Calculated properties

Calculations on neutral Va(Ge) (5-fold site) in Ag4Ge3SnSr2 (space group P-4m2) (30-atom cell) with PBEsol yield an electronic density of states near the Fermi level (within about 0.4 eV) of 0.438 states/eV per atom.
Calculations on Ni substituting for Pd in Y2RhPd (space group P4/mmm) (1 in 8) with r2SCAN yield an electronic density of states near the Fermi level (within about 0.4 eV) of 0.538 states/eV per atom.
Calculations on an OZr3(11-20) slab (space group P6322) (8.4 Å film) with HSE06 yield a theoretical VBM–CBM gap of 0.00 eV.
Calculations on an AuCdRbS2(001) slab (space group Pcca) (7.0 Å film) with PBEsol yield an ionisation energy of 4.74 eV.
Calculations on a neutral Zn-on-Si antisite (8-fold site) in Sc2Pt4ZnSi3 (space group P-4m2) (30-atom cell) with PBEsol yield an electronic density of states near the Fermi level (within about 0.4 eV) of 0.583 states/eV per atom.
Calculations on a F6LiOs(10-10) slab (space group R-3) (4.6 Å film) with HISS yield a theoretical VBM–CBM gap of 4.14 eV.
With r²SCAN+D3(BJ), we obtain for neutral Al(P) in Al2In2PSb3 (space group Pm) (32-atom cell, from the pure elements) (remark: doubtful) an E_form of 2.12 eV.
With PBEsol, we obtain for C3HfTi2 (space group I4/mmm) an elastic constant C33 of 547.2 GPa, an elastic constant C44 of 166.1 GPa, a Hill-averaged Poisson ratio of 0.209, a speed of sound (longitudinal, polycrystalline) of 7.908 km/s, a S-wave velocity of the polycrystalline material of 4.798 km/s and a Debye temperature derived from elastic moduli of 715.3 K.